Calculated properties

monoclinic hafnium(IV) oxide, complex formed by a Nb-on-Hf substitution and a F interstitial, charge 0, atom: O with 1 Nb at 1.95 Å and 2 Hf at 2.11 to 2.15 Å, 1.9 Å from the defect by HSE06 ΔSCF on r²SCAN geometries (remark: such values missed their lab check) => O 1s core-level shift relative to the same site in the perfect crystal 0.37 eV, ΔEB(O 1s) relative to the perfect-crystal O site average 0.11 eV
clean Mo(110) surface, O atom (in C11H10Co2O5; bonded to C, and to 2 Mo of the surface) of the adsorbed product of the step CCTBA → CO* + C11H10Co2O5* (CCTBA dissociates at its Co-C bond), coverage 0.89 per nm² by r²SCAN on r²SCAN+rVV10 geometries (remark: the product may have lower forms) => net Bader charge of the oxygen atom in the ground state -1.14 e, O Bader charge (core-hole state, incl. hole charge) -0.76 e, adsorbate Bader electron gain in the core-hole state (overstates charge transfer) 0.86
amorphous indium gallium oxide with an atomic In:Ga ratio of 1:2, O atom (bonded to 3 Ga at 1.88 to 1.93 Å), defect-free, quenched sample 7 by LAK on r²SCAN geometries (remark: such values missed their lab check; a learned potential made the glass) => ¹⁷O QCC (C_Q) 6.07 MHz
amorphous Ga-Zn oxide (Ga:Zn = 1:2), Zn atom (neighbours O at 1.90, 2.00, 2.05 and 2.16 Å; nearest metal Zn at 2.78 Å; 5.09 Å from the defect) at an O vacancy holding one H (charge 0; as H on metal; the missing O was bonded to 1 Ga and 3 Zn; nearest metals Ga at 2.0 Å, Zn at 2.0 Å, Zn at 2.3 Å, Zn at 2.4 Å and Ga at 3.6 Å) by HSE06 on r²SCAN geometries (remark: a learned potential made the glass; this form is never the stable one in HSE06) => site-projected s spin magnetisation (PAW sphere) 0.002 electrons, atomic p spin population (PAW sphere) 0.001 electrons, net spin of d character in the atom's projector augmented-wave sphere 0.000 electrons
α-PbO2 form of TiO2 co-doped on the Ti sublattice with 2 Sc and 1 W per 16 formula units, lowest arrangement found, stress-free by HSE06 on r²SCAN+rVV10 geometries (remark: the same calculation in r2SCAN+rVV10 missed its lab check; the rutile cell can't hold a distortion that may lower it; these methods wrongly put other TiO2 phases below rutile; the α-PbO2-type cell's phonons weren't tested) => total energy with respect to the rutile phase -19.5 meV per formula unit
In substituting for Cu in amorphous Cu50Ta50, mean over sites by PBEsol on r²SCAN geometries (remark: not checked against measurements; a learned potential made the glass; only 1 site gave a value; sites were chosen for an easy hop of the host's atom) => impurity–vacancy binding energy with a neighboring V_Cu (positive values mean attraction) -0.10 eV, vacancy-mediated migration barrier into an adjacent Cu vacancy 0.79 eV
hydroxylated α-Al2O3(0001), with 15.3 bridging OH per nm², band of the Mo-Cl stretch of Cl bonded to Mo (3 modes per cell) at the reacting site after the step O-H* + MoCl5 → O-MoCl4* + HCl, 1.4 nm² cell by rev-vdW-DF2 (remark: the product may have lower forms) => average interatomic distance in the bonds that stretch 2.342 angstrom
CH2CH(ads) → CH2(ads) + CH(ads) on ScSi(010) (Sc/Si termination, cell axes c < a < b) by optB88-vdW//rev-vdW-DF2 (remark: the same calculation in rev-vdW-DF2 missed its lab check) => activation energy from the adsorbed reactant 1.68 eV
amorphous gallium zinc oxide with an atomic Ga:Zn ratio of 5:1, O atom (bonded to 3 Ga; 2.73 Å from the defect) (the lower in shift of 2 such) at an O vacancy with one H 2.9 Å away (charge -1; as H on metal; the missing O was bonded to 3 Ga; the metals nearest to the vacant site are Ga at 1.5 Å, Ga at 1.6 Å, Ga at 2.1 Å, Ga at 3.1 Å and Ga at 3.5 Å) by r²SCAN (remark: not checked against measurements; a learned potential made the glass; metals trap two of the electrons; without the cell's charged background, about 0.2 eV higher per unit of positive charge; with the core hole its sign may differ) => initial-state ΔBE(O 1s) vs. the O mean in the defect-free film -0.15 eV, initial-state chemical shift of the O 1s XPS binding energy from the same atom's defect-free value -0.17 eV
amorphous indium gallium oxide with an atomic In:Ga ratio of 1:1, O atom (neighbours Ga at 1.82 Å (which has 4 O), Ga at 1.86 Å (5 O), In at 2.09 Å (5 O)), defect-free, quenched sample 6, 1 eV broadening, energy scale calibrated to ZnO's measured peak by r²SCAN with half a core hole (remark: not checked against measurements; a learned potential made the glass) => oxygen K-edge photoabsorption cross section at peak 1 of 3 1.49 Mb, maximum cross-section σ_max of O K-edge absorption peak 2 of 3 1.69 Mb, σ_abs at the 3rd of 3 O K-edge peaks 0.38 Mb
the reaction Ru(CH2CHCHCH2)(PhEt)* + O* → Ru(PhEt)* + CH2CHCHCH2O* on Ru(10-15) precovered with 5.9 O per nm², 1.69 nm² cell, PhEt: ethylbenzene by RPBE//rev-vdW-DF2 (remark: the layer rearranges into a higher form than its reference, and a lower one may exist; the search may have missed a lower arrangement of the layer; only an estimate, as no saddle converged; the clean surface's cell may differ in width; the clean surface's value is doubtful) => coverage-induced shift of the transition-state energy from its clean-surface value, both relative to the gas phase 1.87 eV
amorphous gallium zinc oxide with an atomic Ga:Zn ratio of 2:1, Zn atom (bonded to 4 O; 3.58 Å from the defect) at an O vacancy holding one H (charge +1; as H on metal; the missing O was bonded to 3 Ga; nearest metals Ga at 1.8 Å, Ga at 1.9 Å, Ga at 2.9 Å, Ga at 3.5 Å and Zn at 3.5 Å) by r²SCAN (remark: not checked against measurements; a learned potential made the glass; without the cell's charged background, about 0.2 eV higher per unit of positive charge; with the core hole its sign may differ) => initial-state ΔBE(Zn 1s) vs. the Zn mean in the defect-free film 0.35 eV, initial-state chemical shift of the Zn 1s XPS binding energy from the same atom's defect-free value -0.03 eV